Calculated properties

Crystal  System  Theory  Remark  Energy relative to the bulk rutile (P42/mnm) phase [meV per cation]  Energy of the crystal that it was cut from relative to the bulk rutile (P42/mnm) phase [meV per cation]
self-supporting (001)-cut sheet of tetragonal anatase (I41/amd) TiO$_{2}$ made up of 8 layers of cations  zero adsorbate coverage  r2SCAN on r2SCAN+rVV10 geometries  not checked against measurements; these methods wrongly put other TiO2 phases below rutile  219.2  -42.5